Ca3C16Cl2 (No. 166) was studied in r2SCAN+rVV10, where its formation energy per atom equals -0.4 eV per atom. Within r2SCAN+rVV10, SrSnS2 (strontium tin sulfide) (No. 166) is found to have a formation energy per atom of -1.4 eV per atom. In the lab, Ga2Te3 (F-43m) shows a band gap of 1.3 eV. Ga2Te3 (digallium tritelluride) (No. 9) was studied in r2SCAN+rVV10, where its calculated band-gap energy equals 0.9 eV. Within PBEsol, NiCu26Ge3 (Pm) is found to have a crystal density of 9.15 g/cc, a signed distance to the hull of all other phases (positive above) of 36 meV per atom and a density of states at the Fermi level of 0.31 per eV per atom.